1. Al2GeSiO7 in Cm, biaxially strained by -0.5% in the (001) plane: PBE theoretical E_g^dir 3.489 eV
2. rocksalt PbSe in Fm-3m: GW (G0W0 from LDA) theoretical E_g^dir 0.522 eV [experiment: smallest direct gap 0.29 eV (rocksalt, 300 K, direct)]